Computed values

We ran DFT (PBEsol) on YRbS₂ in R3̄m, No. 166 and found that its C33 is 83.48 GPa, its C44 is 28.23 GPa, its ν (Hill average) is 0.244, its polycrystalline P-wave velocity is 4.761 km/s, its transverse elastic wave velocity in the polycrystal is 2.772 km/s and its θD^el is 307.4 K.